DFT results

Formula  Symmetry  Method  Average volume per atom [Å^3/atom]
NiW3  Pm-3m  PBEsol  14
HfO6SnSr2  P4/mmm  PBEsol  14
ZrTi3O8  Cmmm  SevenNet-l3i5 (machine-learned potential)  11
Ag2LiSb  Fm-3m  PBE+D3  19